First-principles data

r2SCAN gives Sc<sub>2</sub>CdO<sub>4</sub> (Fd-3m, cubic) a density of 4.86 g/cm³, an energy above competing phases of 2 meV/atom and a cohesive energy of 6.04 eV/atom.
r2SCAN predicts that MnCd<sub>2</sub>S<sub>3</sub> (Cm, monoclinic) has a density of 4.32 g/cm³, an energy above competing phases of 13 meV/atom and a cohesive energy of 3.27 eV/atom.
r2SCAN predicts that Al<sub>2</sub>CS (I-42d, tetragonal) has a density of 2.67 g/cm³, an energy above competing phases of -23 meV/atom and a cohesive energy of 5.16 eV/atom.
r2SCAN+U gives VTiO<sub>4</sub> (Cmmm, orthorhombic) a density of 4.45 g/cm³ and an energy above competing phases of 25 meV/atom.
r2SCAN+rVV10 gives SbAs<sub>3</sub>Te<sub>6</sub> (P2<sub>1</sub>/m, monoclinic) a density of 5.88 g/cm³, an energy above competing phases of 31 meV/atom and a cohesive energy of 2.69 eV/atom.
r2SCAN predicts that HfZr4N5 (R-3m) has a density of 8.50 g/cm³, an energy above competing phases of 18 meV/atom, a cohesive energy of 7.25 eV/atom and a states at Fermi level of 0.37 per eV per atom.
r2SCAN+rVV10 gives AuBi2 (I4/mmm) a density of 13.14 g/cm³, an energy above competing phases of 169 meV/atom, a cohesive energy of 2.80 eV/atom and a states at Fermi level of 0.55 per eV per atom.
r2SCAN gives Be<sub>2</sub>TeSe (I-42d, tetragonal) a density of 4.71 g/cm³, an energy above competing phases of 28 meV/atom and a cohesive energy of 3.77 eV/atom.